Calculated properties

Crystal & Space group & Case & Method & Electron effective mass [mₑ] \\
\hline
hexagonal OsO₂F₄ & #169 & (0001) plane strained biaxially by +1.5%, remaining dimensions unchanged & HSE06+D3(BJ) & 4.82 \\